According to r2SCAN+rVV10, K₂CN₂ (No. 12) has a density of 2.24 g/cm³, an energy above competing phases of -167 meV/atom and a cohesive energy of 4.46 eV/atom.
At the r2SCAN meta-GGA level, Ba2Ru3O10 (C2/m) shows a density of 6.29 g/cm³, an energy above competing phases of 24 meV/atom, a cohesive energy of 5.13 eV/atom and a states at Fermi level of 0.27 per eV per atom.
At the r2SCAN+rVV10 level, Sc2TeS2 (Immm) shows a density of 3.77 g/cm³, an energy above competing phases of 25 meV/atom and a cohesive energy of 5.35 eV/atom.
At the r2SCAN+U level, La₂MoO₅ (No. 83) shows a density of 6.14 g/cm³ and an energy above competing phases of 51 meV/atom.
According to r2SCAN meta-GGA, Fe₃Pt₄Al (No. 47) has a density of 14.43 g/cm³, an energy above competing phases of 24 meV/atom, a cohesive energy of 5.55 eV/atom and a states at Fermi level of 0.48 per eV per atom.
At the r2SCAN meta-GGA level, Ag₂HgSnSeS₃ (No. 8) shows a density of 5.78 g/cm³, an energy above competing phases of 6 meV/atom and a cohesive energy of 2.91 eV/atom.
According to r2SCAN meta-GGA, YTaGe (P4/nmm) has a density of 8.98 g/cm³, an energy above competing phases of 4 meV/atom, a cohesive energy of 6.02 eV/atom and a states at Fermi level of 0.31 per eV per atom.
According to r2SCAN meta-GGA, Dy4CoCd (F-43m) has a density of 9.21 g/cm³, an energy above competing phases of -29 meV/atom and a states at Fermi level of 0.71 per eV per atom.